| formula | symmetry | system | functional | remark | E(0/−1) - E_VBM [eV] | E_CBM - E(0/−1) [eV] | E(−1/−2) - E_VBM [eV] | E_CBM - E(−1/−2) [eV] |
|---|---|---|---|---|---|---|---|---|
| Ba3Sr3Sb2N2 | P63/mmc | Sr vacancy | r2SCAN+rVV10 with HSE06 band edges | further charges may be stable | 0.00 | 1.34 | 0.02 | 1.33 |